Calculated properties

Si wafer with 1×10¹⁸ atoms/cm³ B in the bulk and 1×10²¹ atoms/cm³ P initially in the top 20 nm after a 1250 °C, 0.002 s drive-in by r²SCAN solubility by mass action in a pair-diffusion simulation -> electrically active impurity concentration at the surface 33.8 10¹⁹ cm⁻³
Ba2Bi (I4/mmm) by r²SCAN+rVV10 -> net magnetic moment μ 0.00 μB/atom